Relaxed structures from a DFT study of H2 adsorbed on Ni-terminated δ-Ni2Si(100) (axes b < a < c) precovered with 13.4 Si per nm²

They can include metastable forms and reference structures, such as a clean host or a free molecule. Learned potentials proposed many of the starting structures, and made any amorphous part.

A slab (H2Ni48Si38), relaxed in rev-vdW-DF2 with the first 32 atoms held:
88
Lattice="10.2355 0 0 -0.551 10.2207 0 0 0 25" pbc="T T F"
Ni 0.311 1.679 6
Ni 7.85 4.234 6
Ni 5.154 6.789 6
Ni 2.457 9.344 6
Ni 4.737 0.949 6.646
Ni 2.041 3.504 6.646
Ni 9.58 6.059 6.646
Ni 6.883 8.614 6.646
Si 9.008 0.055 6.872
Si 6.311 2.61 6.872
Si 3.615 5.165 6.872
Si 0.918 7.72 6.872
Si 2.542 1.332 7.232
Si -0.155 3.887 7.232
Si 7.384 6.443 7.232
Si 4.687 8.998 7.232
Ni 8.507 2.226 7.459
Ni 5.81 4.782 7.459
Ni 3.114 7.337 7.459
Ni 0.417 9.892 7.459
Ni 6.777 0.401 8.104
Ni 4.081 2.956 8.104
Ni 1.384 5.511 8.104
Ni 8.923 8.067 8.104
Ni 0.762 2.154 8.508
Ni 8.3 4.709 8.508
Ni 5.604 7.264 8.508
Ni 2.907 9.819 8.508
Ni 9.268 0.329 9.154
Ni 6.571 2.884 9.154
Ni 3.874 5.439 9.154
Ni 1.178 7.994 9.154
Si 5 1.223 9.299
Si 2.301 3.781 9.299
Si 9.842 6.334 9.299
Si 7.143 8.892 9.299
Si 8.766 2.499 9.736
Si 6.077 5.063 9.687
Si 3.371 7.61 9.736
Si 0.684 10.174 9.686
Ni 2.809 1.615 9.907
Ni 0.101 4.157 9.922
Ni 7.652 6.725 9.906
Ni 4.943 9.268 9.922
Ni 7.236 0.884 10.604
Ni 1.842 5.995 10.604
Ni 4.576 3.479 10.658
Ni 9.419 8.591 10.659
Ni 0.278 1.578 11.092
Ni 7.753 4.195 11.089
Ni 5.12 6.69 11.089
Ni 2.358 9.306 11.092
Ni 4.696 0.936 11.567
Ni 2.031 3.462 11.567
Ni 9.537 6.047 11.567
Ni 6.873 8.571 11.567
Si 6.243 2.552 12.005
Si 3.561 5.094 12.005
Si 0.849 7.663 12.007
Si 8.403 10.203 12.007
Si 2.476 1.263 12.13
Si 7.317 6.371 12.128
Si -0.184 3.857 12.172
Si 4.658 8.967 12.172
Ni 8.504 2.225 12.462
Ni 3.112 7.334 12.462
Ni 5.784 4.754 12.731
Ni 0.392 9.865 12.738
Ni 6.729 0.347 13.047
Ni 1.333 5.461 13.047
Ni 3.935 2.802 13.232
Ni 8.775 7.911 13.231
Si 0.094 1.515 13.926
Si 7.693 4.006 13.931
Si 4.934 6.62 13.931
Si 2.305 9.118 13.926
Si 4.572 0.713 14.06
Si 1.814 3.327 14.06
Si 9.411 5.822 14.063
Si 6.655 8.433 14.063
Si 8.018 1.707 14.699
Si 2.621 6.821 14.699
Si 5.137 4.071 14.848
Si -0.263 9.174 14.849
Si 6.462 0.069 15.47
Si 1.069 5.179 15.47
H 2.202 0.974 16.951
H 2.72 1.521 16.98

A slab (H2Ni48Si38), relaxed in rev-vdW-DF2 with the first 32 atoms held:
88
Lattice="10.2355 0 0 -0.551 10.2207 0 0 0 25" pbc="T T F"
Ni 0.311 1.679 6
Ni 7.85 4.234 6
Ni 5.154 6.789 6
Ni 2.457 9.344 6
Ni 4.737 0.949 6.646
Ni 2.041 3.504 6.646
Ni 9.58 6.059 6.646
Ni 6.883 8.614 6.646
Si 9.008 0.055 6.872
Si 6.311 2.61 6.872
Si 3.615 5.165 6.872
Si 0.918 7.72 6.872
Si 2.542 1.332 7.232
Si -0.155 3.887 7.232
Si 7.384 6.443 7.232
Si 4.687 8.998 7.232
Ni 8.507 2.226 7.459
Ni 5.81 4.782 7.459
Ni 3.114 7.337 7.459
Ni 0.417 9.892 7.459
Ni 6.777 0.401 8.104
Ni 4.081 2.956 8.104
Ni 1.384 5.511 8.104
Ni 8.923 8.067 8.104
Ni 0.762 2.154 8.508
Ni 8.3 4.709 8.508
Ni 5.604 7.264 8.508
Ni 2.907 9.819 8.508
Ni 9.268 0.329 9.154
Ni 6.571 2.884 9.154
Ni 3.874 5.439 9.154
Ni 1.178 7.994 9.154
Si 5 1.224 9.299
Si 2.301 3.781 9.299
Si 9.842 6.334 9.299
Si 7.143 8.891 9.299
Si 8.765 2.499 9.736
Si 6.077 5.063 9.686
Si 3.372 7.609 9.736
Si 0.684 10.174 9.687
Ni 2.809 1.615 9.906
Ni 0.101 4.157 9.922
Ni 7.651 6.725 9.907
Ni 4.943 9.268 9.921
Ni 7.235 0.885 10.604
Ni 1.843 5.994 10.604
Ni 4.577 3.48 10.659
Ni 9.418 8.59 10.658
Ni 0.277 1.579 11.089
Ni 7.75 4.195 11.092
Ni 5.12 6.687 11.093
Ni 2.359 9.305 11.089
Ni 4.694 0.936 11.567
Ni 2.03 3.46 11.567
Ni 9.538 6.046 11.567
Ni 6.873 8.572 11.567
Si 6.241 2.552 12.008
Si 3.561 5.092 12.008
Si 0.849 7.662 12.005
Si 8.403 10.204 12.005
Si 2.474 1.26 12.128
Si 7.318 6.373 12.13
Si -0.184 3.856 12.172
Si 4.658 8.967 12.172
Ni 8.505 2.223 12.461
Ni 3.11 7.335 12.461
Ni 5.785 4.754 12.74
Ni 0.39 9.864 12.73
Ni 6.726 0.35 13.047
Ni 1.336 5.457 13.047
Ni 3.932 2.8 13.23
Ni 8.777 7.912 13.232
Si 0.092 1.509 13.931
Si 7.699 4.008 13.925
Si 4.936 6.626 13.925
Si 2.299 9.116 13.932
Si 4.568 0.71 14.063
Si 1.812 3.322 14.063
Si 9.415 5.823 14.061
Si 6.656 8.437 14.06
Si 8.014 1.711 14.699
Si 2.625 6.816 14.699
Si 5.127 4.06 14.85
Si -0.256 9.182 14.848
Si 6.462 0.069 15.469
Si 1.07 5.178 15.47
H 6.991 6.073 16.931
H 7.484 6.642 16.954

A slab (H2Ni48Si38), relaxed in rev-vdW-DF2 with the first 32 atoms held:
88
Lattice="10.2355 0 0 -0.551 10.2207 0 0 0 25" pbc="T T F"
Ni 0.311 1.679 6
Ni 7.85 4.234 6
Ni 5.154 6.789 6
Ni 2.457 9.344 6
Ni 4.737 0.949 6.646
Ni 2.041 3.504 6.646
Ni 9.58 6.059 6.646
Ni 6.883 8.614 6.646
Si 9.008 0.055 6.872
Si 6.311 2.61 6.872
Si 3.615 5.165 6.872
Si 0.918 7.72 6.872
Si 2.542 1.332 7.232
Si -0.155 3.887 7.232
Si 7.384 6.443 7.232
Si 4.687 8.998 7.232
Ni 8.507 2.226 7.459
Ni 5.81 4.782 7.459
Ni 3.114 7.337 7.459
Ni 0.417 9.892 7.459
Ni 6.777 0.401 8.104
Ni 4.081 2.956 8.104
Ni 1.384 5.511 8.104
Ni 8.923 8.067 8.104
Ni 0.762 2.154 8.508
Ni 8.3 4.709 8.508
Ni 5.604 7.264 8.508
Ni 2.907 9.819 8.508
Ni 9.268 0.329 9.154
Ni 6.571 2.884 9.154
Ni 3.874 5.439 9.154
Ni 1.178 7.994 9.154
Si 5 1.224 9.299
Si 2.301 3.781 9.299
Si 9.842 6.334 9.299
Si 7.143 8.892 9.299
Si 8.765 2.499 9.736
Si 6.077 5.063 9.686
Si 3.372 7.609 9.736
Si 0.684 10.174 9.687
Ni 2.809 1.615 9.906
Ni 0.101 4.157 9.922
Ni 7.652 6.725 9.907
Ni 4.943 9.268 9.922
Ni 7.235 0.885 10.604
Ni 1.843 5.994 10.604
Ni 4.577 3.48 10.659
Ni 9.418 8.589 10.658
Ni 0.277 1.579 11.088
Ni 7.751 4.195 11.092
Ni 5.12 6.688 11.092
Ni 2.36 9.305 11.088
Ni 4.694 0.936 11.567
Ni 2.031 3.46 11.567
Ni 9.538 6.047 11.567
Ni 6.873 8.572 11.567
Si 6.242 2.552 12.008
Si 3.561 5.092 12.008
Si 0.849 7.662 12.005
Si 8.403 10.204 12.005
Si 2.474 1.261 12.128
Si 7.318 6.373 12.13
Si -0.184 3.856 12.172
Si 4.658 8.967 12.172
Ni 8.505 2.223 12.461
Ni 3.11 7.335 12.462
Ni 5.785 4.755 12.739
Ni 0.39 9.864 12.73
Ni 6.726 0.35 13.047
Ni 1.336 5.457 13.047
Ni 3.933 2.8 13.231
Ni 8.777 7.912 13.232
Si 0.092 1.509 13.932
Si 7.699 4.008 13.925
Si 4.936 6.626 13.926
Si 2.299 9.116 13.932
Si 4.568 0.711 14.063
Si 1.812 3.322 14.063
Si 9.415 5.823 14.06
Si 6.656 8.437 14.06
Si 8.014 1.711 14.699
Si 2.625 6.816 14.699
Si 5.129 4.063 14.85
Si -0.255 9.182 14.848
Si 6.461 0.069 15.47
Si 1.069 5.178 15.47
H 7.046 6.086 16.961
H 7.567 6.63 16.971

A slab (H2Ni48Si38), relaxed in rev-vdW-DF2 with the first 32 atoms held:
88
Lattice="10.2355 0 0 -0.551 10.2207 0 0 0 25" pbc="T T F"
Ni 0.311 1.679 6
Ni 7.85 4.234 6
Ni 5.154 6.789 6
Ni 2.457 9.344 6
Ni 4.737 0.949 6.646
Ni 2.041 3.504 6.646
Ni 9.58 6.059 6.646
Ni 6.883 8.614 6.646
Si 9.008 0.055 6.872
Si 6.311 2.61 6.872
Si 3.615 5.165 6.872
Si 0.918 7.72 6.872
Si 2.542 1.332 7.232
Si -0.155 3.887 7.232
Si 7.384 6.443 7.232
Si 4.687 8.998 7.232
Ni 8.507 2.226 7.459
Ni 5.81 4.782 7.459
Ni 3.114 7.337 7.459
Ni 0.417 9.892 7.459
Ni 6.777 0.401 8.104
Ni 4.081 2.956 8.104
Ni 1.384 5.511 8.104
Ni 8.923 8.067 8.104
Ni 0.762 2.154 8.508
Ni 8.3 4.709 8.508
Ni 5.604 7.264 8.508
Ni 2.907 9.819 8.508
Ni 9.268 0.329 9.154
Ni 6.571 2.884 9.154
Ni 3.874 5.439 9.154
Ni 1.178 7.994 9.154
Si 5 1.223 9.299
Si 2.301 3.781 9.299
Si 9.842 6.334 9.299
Si 7.143 8.892 9.299
Si 8.765 2.498 9.736
Si 6.077 5.063 9.687
Si 3.371 7.61 9.736
Si 0.684 10.174 9.686
Ni 2.809 1.615 9.907
Ni 0.101 4.157 9.922
Ni 7.652 6.725 9.906
Ni 4.943 9.268 9.922
Ni 7.236 0.884 10.604
Ni 1.842 5.995 10.604
Ni 4.576 3.479 10.658
Ni 9.419 8.591 10.659
Ni 0.278 1.578 11.092
Ni 7.753 4.195 11.089
Ni 5.12 6.69 11.089
Ni 2.358 9.306 11.092
Ni 4.696 0.936 11.567
Ni 2.031 3.462 11.567
Ni 9.537 6.047 11.567
Ni 6.873 8.571 11.567
Si 6.243 2.552 12.005
Si 3.561 5.094 12.005
Si 0.849 7.663 12.007
Si 8.403 10.203 12.007
Si 2.476 1.263 12.13
Si 7.317 6.371 12.128
Si -0.184 3.857 12.172
Si 4.658 8.967 12.172
Ni 8.504 2.225 12.461
Ni 3.112 7.334 12.461
Ni 5.784 4.754 12.731
Ni 0.392 9.865 12.738
Ni 6.729 0.347 13.047
Ni 1.333 5.46 13.047
Ni 3.934 2.802 13.232
Ni 8.775 7.911 13.231
Si 0.094 1.515 13.926
Si 7.693 4.006 13.931
Si 4.934 6.62 13.931
Si 2.305 9.118 13.926
Si 4.572 0.712 14.06
Si 1.814 3.326 14.06
Si 9.411 5.822 14.063
Si 6.655 8.433 14.063
Si 8.018 1.707 14.699
Si 2.621 6.82 14.699
Si 5.137 4.071 14.848
Si -0.263 9.174 14.85
Si 6.462 0.069 15.47
Si 1.069 5.179 15.47
H 2.21 0.979 16.954
H 2.729 1.524 16.969
